ZnGePAs (space group No. 24)
functional: mTASK
calculated band gap: 1.66 eV

Ga19Pb2N9P12 (space group No. 1), close pair
functional: DFT (r2SCAN)
shortest distance between the two Pb atoms: 3.278 Å

Au3In4Sb2 (space group No. 71), (010) surface, 9.4 Å film
functional: optB88-vdW
work function: 4.39 eV

Zr2NbAg, film with its surfaces parallel to the (110) planes, about 7 Å thick, with Au for the outermost Ag
functional: HSE12s
work function: 4.19 eV

ZrTi2Te6 (space group No. 162), tantalum substitutional on titanium, 1 in 6
functional: HSE12s
density of states within about 0.4 eV of the Fermi level: 0.270 states/eV per atom

PdAgZn2 (space group No. 225), (110) surface, 8.7 Å film
functional: HISS
remark: doubtful
density of states within about 0.2 eV of the Fermi level: 0.280 states/eV per atom

Hf5S3Se5Te2 (space group No. 156), neutral selenium-on-sulfur antisite defect (site 3 of 3), 45-atom cell, from the pure elements
functional: PET-MAD-S 1.6 (machine-learned potential)
remark: doubtful: it includes the strain energy of another functional's geometry
formation energy: 0.43 eV

Ti5Pd (space group Cmmm), (100) surface, 6.6 Å film
functional: r2SCAN+SOC
work function: 4.25 eV

Zr4PdAg (space group No. 123)
functional: SevenNet-l3i5 (machine-learned potential)
formation energy: -0.30 eV/atom

CaPb2SnTe3S (space group No. 6)
functional: DFT (PBEsol)
formation energy: -0.69 eV/atom

CoCuSn4 (space group No. 166)
functional: DFT (r2SCAN)
density of states within about 0.2 eV of the Fermi level: 0.386 states/eV per atom

Sc4Zn3Si (space group No. 166), (10-10) surface, 6.7 Å film
functional: GAM
remark: doubtful: it includes the strain energy of another functional's geometry
surface energy: 1.67 J/m2

L12 titanium trialuminide (space group No. 221)
functional: rVV10
density of states within about 0.4 eV of the Fermi level: 0.554 states/eV per atom

Sc3HfAl8 (space group No. 8), neutral aluminum vacancy (site 2 of 4), 36-atom cell, from the pure elements
functional: GAM
remark: doubtful: it includes the strain energy of another functional's geometry
formation energy: 3.33 eV

Tl2ReCl2Br4 (space group No. 12), (110) surface, 17.2 Å film
functional: hybrid DFT (HSE06)
remark: not the ground state
net magnetic moment: 0.33 μB/atom

Ru2Al3 (space group No. 139), platinum substitutional on aluminum (next to 6 Al and 8 Ru), 3.7% Pt
functional: optB88-vdW
density of states within about 0.4 eV of the Fermi level: 0.306 states/eV per atom

orthorhombic ZnSiN2 (space group Pna21), Mo substituting for Si, 1 in 8
functional: hybrid DFT (HSE06)
lattice constant a: 5.319 Å
lattice constant b: 6.304 Å
lattice constant c: 5.061 Å
mean distance from the doped site to its 4 nearest neighbours: 1.959 Å
change in volume per atom: 2.997 %

Ta2W3S8Se2 (space group No. 1), antimony substitutional on tantalum (site 2 of 2), 1 in 4
functional: HISS
remark: doubtful: the average over energy may be far from the value at the Fermi level itself, and can even change the other way
density of states within about 0.4 eV of the Fermi level: 0.172 states/eV per atom

PtAu2 (space group No. 164), (10-11) surface, 11.6 Å film
functional: DFT (PBEsol)
density of states within about 0.2 eV of the Fermi level: 0.477 states/eV per atom

RuPdO4 (space group No. 65)
functional: DFT (r2SCAN)
volume: 10.6 Å³/atom

GeNO2 (space group Pm), neutral Ge vacancy (site 1 of 2), 32-atom cell
functional: AK13
net spin moment of the cell: 4 μB
largest spin moment on one atom: 0.892 μB

MgSnPAs (space group Cc), (010) surface, 8.5 Å film
functional: hybrid DFT (HSE06)
electron affinity: 4.09 eV

HfFeGe (space group No. 139)
functional: DFT (PBEsol)
density of states within about 0.2 eV of the Fermi level: 0.650 states/eV per atom
spin polarisation near the Fermi level: -15.34 %
largest spin moment on one atom: 1.539 μB

manganese diantimonide (MnSb2) (space group No. 205), (111) surface, 11.2 Å film
functional: hybrid DFT (HSE06)
net magnetic moment: 1.11 μB/atom

Rh4ZnGe2 (space group No. 123), lithium substitutional on zinc, 1 in 4
functional: DFT (r2SCAN)
density of states within about 0.4 eV of the Fermi level: 0.365 states/eV per atom

Mn3Si (space group Pmmn), neutral Mn-on-Si antisite, 32-atom cell
functional: DFT (r2SCAN)
remark: doubtful: the cell may not be fully relaxed
density of states within about 0.4 eV of the Fermi level: 0.770 states/eV per atom
spin polarisation near the Fermi level: 0.74 %
net spin moment of the cell: 76.27 μB
largest spin moment on one atom: 3.317 μB

Mg2Pt3Al (space group Cmmm), (010) surface, 12.3 Å film
functional: DFT (r2SCAN)
work function: 4.56 eV

La2PdAu3Ge4 (space group P4mm), Pt substituting for Au (5-fold site), 1 in 12
functional: r2SCAN+SOC
remark: doubtful: it includes the strain energy of another functional's geometry
substitution energy: -1.12 eV

Ti3CrRu4 (space group No. 123), (110) surface, 6.4 Å film
functional: DFT (r2SCAN)
surface energy: 2.67 J/m2

Sc2ZrCo3 (space group No. 123), (101) surface, 11.8 Å film
functional: DFT (PBEsol)
surface energy: 2.23 J/m2

Zr2TaFe (space group P4mm), (110) surface, 10.9 Å film
functional: DFT (LDA)
net magnetic moment: 0.09 μB/atom

Sc2V2Ge2N (space group I4/mmm), neutral V-on-Ge antisite, 35-atom cell
functional: DFT (PBEsol)
density of states within about 0.4 eV of the Fermi level: 0.709 states/eV per atom
spin polarisation near the Fermi level: -0.56 %
net spin moment of the cell: 0.473 μB
largest spin moment on one atom: 0.106 μB